First-principles data

formula; symmetry; case; theory; electrical resistivity at 300 K [micro-ohm cm]; experiment
Sr₂Zn₃Ge; Pmm2; -; GGA-PBEsol; 31; -
BaAgIn₆; P4/mmm; -; GGA-PBEsol; 23; -
Ta₂Ru₂IrCo₃; C2/m; -; GGA-PBEsol; 19; -
Ag3Ga; Pm-3m; -; r²SCAN; 9; -
TaAg₃Zn₂; P4/mmm; -; r²SCAN; 11; -
Pd₂Ni₂GeSi; P4mm; -; GGA-PBEsol; 11; -
Ti₂V₂Au; I4/mmm; -; GGA-PBEsol; 46; -
Ag2ZnCd; I-4m2; on the lattice of Ag2ZnIn; GGA-PBEsol; 6; -
TaTiN; P31m; -; r²SCAN; 56; -
BaSrZn; F-43m; -; r²SCAN; 132; -
PtPdNi₂Si₂; P4mm; +1.6% uniaxial strain along [001]; r²SCAN; 13; -
PdIn₂; I4/mcm; -; GGA-PBEsol; 12; -
AgPd; P4/nmm; 2 + 2 superlattice; GGA-PBEsol; 4; -
LaPdGa₅; P4/mmm; -; GGA-PBEsol; 25; -
L12 TiAl3; Pm-3m; -; r²SCAN; 11; TiAl3 (phase not stated): resistivity 16.5 μΩ cm (fused sample)
Ni2Ga2Al; P-3m1; -; r²SCAN; 6; -